Calculated properties

With PET-OMAD-S (machine-learned potential), we obtain for MgCdGe [F$\bar{4}$3m, no. 216] a longitudinal acoustic velocity (polycrystalline average) of 4.015 km s⁻¹, a polycrystalline transverse sound velocity of 2.114 km s⁻¹ and an elastic-constant Debye temperature T$_D$ of 252.5 K. With PET-OMat-S (machine-learned potential), we obtain for WRuCo$_4$ [F$\bar{4}$3m, no. 216] a longitudinal acoustic velocity (polycrystalline average) of 4.953 km s⁻¹, a polycrystalline transverse sound velocity of 3.028 km s⁻¹ and an elastic-constant Debye temperature T$_D$ of 436.0 K. With r2SCAN, we obtain for Fe4Pt3Mn [Pmmm] a longitudinal acoustic velocity (polycrystalline average) of 4.542 km s⁻¹, a polycrystalline transverse sound velocity of 2.170 km s⁻¹ and an elastic-constant Debye temperature T$_D$ of 302.3 K. With PET-OMat-S (machine-learned potential), we obtain for Ca$_6$Mg$_2$N [Fm$\bar{3}$m, no. 225] a longitudinal acoustic velocity (polycrystalline average) of 4.702 km s⁻¹, a polycrystalline transverse sound velocity of 2.415 km s⁻¹ and an elastic-constant Debye temperature T$_D$ of 257.5 K. Calculations on L12 Cu$_3$Ag with PET-OMat-S (machine-learned potential) yield a longitudinal acoustic velocity (polycrystalline average) of 4.329 km s⁻¹, a polycrystalline transverse sound velocity of 2.026 km s⁻¹ and an elastic-constant Debye temperature T$_D$ of 286.6 K. With SevenNet-0 (machine-learned potential), we obtain for LiMg$_2$La [Fm$\bar{3}$m, no. 225] a longitudinal acoustic velocity (polycrystalline average) of 3.674 km s⁻¹, a polycrystalline transverse sound velocity of 1.623 km s⁻¹ and an elastic-constant Debye temperature T$_D$ of 181.9 K. Calculations on Sc2TiGe [Cmcm] (on the lattice of TiNb2Ge) with r2SCAN yield a longitudinal acoustic velocity (polycrystalline average) of 6.686 km s⁻¹, a polycrystalline transverse sound velocity of 3.594 km s⁻¹ and an elastic-constant Debye temperature T$_D$ of 467.6 K. With MACE-MPA-0 (machine-learned potential), we obtain for IrSi$_2$ [Fm$\bar{3}$m, no. 225] a longitudinal acoustic velocity (polycrystalline average) of 5.133 km s⁻¹, a polycrystalline transverse sound velocity of 1.885 km s⁻¹ and an elastic-constant Debye temperature T$_D$ of 254.3 K.